| Formula | Space group | Case | Functional | Remark | κL reduction at room temperature [%] | Increase in inverse thermal conductivity at room temperature [m K/kW] |
|---|---|---|---|---|---|---|
| wurtzite aluminium nitride | - | substitutional H impurity at the N site (H(N)), +2 charge state, 1 × 10²⁰ defects per cm³, excluding scattering by free carriers, isotropic average | PBEsol (partly with r2SCAN force constants) + T-matrix and Boltzmann transport | the same calculation in r2SCAN missed its lab check on dopants that give free carriers; the defect's scattering is probably a little low | 53 | 3.6 |
| 4H-SiC | P63mc | Gd on Si's site, 4H polytype, quasi-cubic (k) Si site, charge -1, no free-carrier scattering, 1e20 defects/cm³, averaged over directions | PBEsol (partly with r2SCAN force constants) + T-matrix and Boltzmann transport | the same calculation in r2SCAN missed its lab check on dopants that give free carriers; the defect's scattering is probably a little low; from a small supercell, whose images affect the defect strongly | 71 | 5.6 |